With DFT (PBE), we obtain for the point defect Co_Ga (site 1 of 2) in ordered In0.5GaAl0.5O3 (Cm, monoclinic) (1/6 substitution) a calculated gap between filled and empty levels of 0.346 eV. With DFT (PBE), we obtain for the point defect Cd_Al (site 1 of 2) in ordered Sc0.2In0.4Al0.4N (R3m, rhombohedral) (25% Cd doping) (remark: doubtful: the moment doesn't fit the electron count, so bands are partly filled on this k-mesh) a calculated gap between filled and empty levels of 0.000 eV. With PBE0, we obtain for the point defect V_Mg^{0} (site 1 of 2) in ordered Mg0.6Zn0.4O (R-3m, rhombohedral) (calculated in a cell of 40 atoms) a calculated gap between filled and empty levels of 0.000 eV and a largest spin moment on one atom of 0.248 μB. Calculations on the point defect V_Sr^{0} in Sr2LaRuO6 (R-3, rhombohedral) (calculated in a cell of 30 atoms) with DFT (PBEsol) (remark: not the ground state) yield a calculated gap between filled and empty levels of 0.000 eV. With HSE06 hybrid DFT, we obtain for MgCoGeO4 (Imma, orthorhombic) a calculated gap between filled and empty levels of 3.270 eV and a largest spin moment on one atom of 2.496 μB. Calculations on the point defect Sb_S (next to 3 Ge) in ordered Sn0.5Ge0.5S2 (P-3m1, trigonal) (1/16 substitution) with optB88-vdW yield a calculated gap between filled and empty levels of 0.000 eV. Calculations on a neutral P vacancy in InAlPAs (P3m1) (36-atom cell) with DFT (PBEsol) yield a calculated gap between filled and empty levels of 0.000 eV and a calculated widest gap near the Fermi level of 0.231 eV. Calculations on the point defect Sb_As (site 3 of 4) in ordered Ga0.25In0.75As (R3m, rhombohedral) (1/16 substitution) with HSE06 hybrid DFT yield a calculated gap between filled and empty levels of 0.168 eV.